| Crystal | Symmetry | Case | Theory | Ionization potential [eV] |
|---|---|---|---|---|
| K1 N2 Ta1 | I-42d | (100) face | r²SCAN+rVV10 | 3.47 |